Calculated properties

surface reaction NH₃* → NH₂* + H* over Ir(111) in the presence of 1.9 adsorbed acac groups per nm², 1.61 nm² cell, acac: acetylacetonate / r2SCAN+rVV10//rev-vdW-DF2 (remark: the same calculation in rev-vdW-DF2 missed its lab check on clean surfaces' barriers; any barrier to entering the layer is left out) / apparent activation energy relative to the gas-phase reactant -0.16 eV
dissociation of adsorbed CO₂ into adsorbed CO and O on O-precovered Mo(110) (6.2 O atoms per nm²), slab area 1.12 × 10⁻¹⁴ cm² per cell / r2SCAN+rVV10//rev-vdW-DF2 (remark: the same calculation in rev-vdW-DF2 missed its lab check on clean surfaces' barriers; the layer rearranges into a higher form than its reference, and a lower one may exist; any barrier to entering the layer is left out) / apparent activation energy relative to the gas-phase reactant -0.84 eV
the reaction Si2H6* → SiH3SiH2* + H* on Ru(0001) precovered with 1.9 acac per nm², 1.59 nm² cell, acac: acetylacetonate / RPBE//rev-vdW-DF2 / apparent activation energy relative to the gas-phase reactant -3.13 eV
reaction Ti(N(CH3)2)4* → Ti(N(CH3)2)3* + N(CH3)2* on Si-terminated C54-TiSi2(111) precovered with 17.6 Ti per nm², slab area 1.82 × 10⁻¹⁴ cm² per cell / optB88-vdW//rev-vdW-DF2 (remark: the same calculation in rev-vdW-DF2 missed its lab check on clean surfaces' barriers; the barrier may be too high, as the path starts above the reactants' lowest state; the program warned about an electronic state) / apparent activation energy relative to the gas-phase reactant -3.01 eV
reaction Cu(iPr-amd)* → Cu(CH3CH(CH2)NC(CH3)NCH(CH3)CH3)* + H* on Al-terminated θ-CuAl2(001) precovered with 21.9 Cu per nm², 1.83 nm² cell, iPr-amd: N,N'-diisopropylacetamidinate / RPBE//rev-vdW-DF2 (remark: the surface itself rearranges; counts from the reactant's rearranged layer; the top may be too high, as its layer is in a higher form than the reactant's; the layer is metastable) / apparent activation energy relative to the gas-phase reactant -0.78 eV
reaction Si3H8* → SiH3SiH2* + SiH3* on Mo/Si-terminated tetragonal MoSi2(110) / RPBE//rev-vdW-DF2 (remark: it probably has a faster way to split) / apparent activation energy relative to the gas-phase reactant -1.66 eV
the reaction Rh(acac)3* → Rh(CH3C(O)CHC(CH2)O)(acac)2* + H* on Rh(111) precovered with 7.6 H per nm², 1.57 nm² cell, acac: acetylacetonate / r2SCAN+rVV10//rev-vdW-DF2 (remark: the same calculation in rev-vdW-DF2 missed its lab check on clean surfaces' barriers; any barrier to entering the layer is left out; the slab's lower magnetic state isn't used) / apparent activation energy relative to the gas-phase reactant -2.51 eV